First-principles data

PtGa8Ge3Br32 [C2/m] was studied in rev-vdW-DF2, where its volume equals 32 Å³ per atom.